Calculated properties

Ta₂VC₃ (P3̄m1) by PBE => elastic stiffness coefficient c33 527.9 GPa, elastic stiffness coefficient c44 234.4 GPa
CaV₂As₂ (P3̄m1) by PBE => elastic stiffness coefficient c33 145.6 GPa, elastic stiffness coefficient c44 45.29 GPa